First-principles data

formula & functional & elastic tensor component C$_{33}$ [GPa] & elastic tensor component C$_{44}$ [GPa] & Hill-averaged Poisson ratio & polycrystalline longitudinal sound velocity [km/s] & transverse acoustic velocity v$_T$ in polycrystalline form [km/s] & Debye temperature from elastic wave velocities [K] \\
\hline
alpha-tantalum hemicarbide & HSE06 hybrid DFT & 545.6 & 146.3 & 0.267 & 5.685 & 3.206 & 443.4 \\